[HSE06] YVSe₄ (space group I4₁/a, #88): formation energy = -1.06 eV atom⁻¹